{"formula": "Σ = 5 (310) CSL boundary in Cu containing a monovacancy at the site of large atomic volume", "xc": "LDA (CP2K, on a learned potential's structure, transmission mesh ang: 130)", "specific resistance [fΩ m²]": 0.344}